First-principles data

Compound & Symmetry & System & Functional & Remark & Result \\
\hline
LaMnAlO4 & P1 & - & r²SCAN+U & - & volume per atom 11.1 A^3/atom \\
VCrCoCaSe$_{6}$ & C2 & - & r2SCAN meta-GGA & - & heat of formation -0.94 eV per atom \\
PtMg$_{3}$O$_{5}$ & P-1 & no spin & r2SCAN meta-GGA & - & heat of formation -2.20 eV per atom \\
BiSb & C2/m & - & r²SCAN+D4 & - & bulk modulus B 24 GPa \\
LaVO4 & P6222 & - & r2SCAN meta-GGA & - & magnetization M 0.00 Bohr magnetons per atom \\
Zn$_{2}$NiMnHfGe$_{4}$ & P-4m2 & - & r2SCAN meta-GGA & - & magnetization M 0.18 Bohr magnetons per atom \\
SnCuP & R3m & - & HSE06+D3 & - & volume per atom 17.9 A^3/atom \\
Co$_{4}$Fe$_{3}$Si & P4/mbm & - & r2SCAN meta-GGA & - & site magnetic moment (max.) 3.12 μB; μ_0M_s 2.02 T; magnitude of the spin polarization at the Fermi level 4 %; energy change from FM to the most stable non-FM ordering 174.9 meV per magnetic atom \\
MgTi2Au & I4/mmm & - & r2SCAN meta-GGA & - & heat of formation -0.29 eV per atom \\
LuCoC & P21/c & - & DFT (PBEsol) & - & magnetization M 0.00 Bohr magnetons per atom \\
MoLa$_{2}$CaO$_{6}$ & P2$_{1}$/c & - & r2SCAN meta-GGA & - & magnetization M 0.00 Bohr magnetons per atom \\
MoV$_{2}$Sr$_{3}$Ge$_{3}$ & Pmma & - & r2SCAN meta-GGA & - & heat of formation -0.46 eV per atom \\
AlBe$_{2}$LiO$_{4}$ & R-3m & - & HSE06 hybrid DFT & - & theoretical lowest direct bandgap 9.01 eV \\
IrFeV$_{2}$ & Pmmm & - & r2SCAN meta-GGA & the magnetic order is undecided & site magnetic moment (max.) 2.93 μB; μ_0M_s 0.62 T; magnitude of the spin polarization at the Fermi level 3 %; energy change from FM to the most stable non-FM ordering 0.0 meV per magnetic atom \\
FeCu$_{2}$F$_{6}$ & P-1 & - & r²SCAN+U & - & theoretical band gap 0.49 eV \\
Os$_{2}$MgO$_{6}$ & R3 & - & HSE06 hybrid DFT & - & heat of formation -1.29 eV per atom \\